Calculated properties

| crystal | case | theory | remark | passivation reaction energy (negative if exothermic) exchanging atoms with grey As and Si (Fermi level at mid-gap of Si) [eV] |
|---|---|---|---|---|
| Si dangling bond (backed by two O and one Si) with As in place of the Si near the interface of SiO2 on Si(110) | 1.4 Å into the a-SiO2 from interface 1 | HISS | one site in one model; not checked against measurements | 1.35 |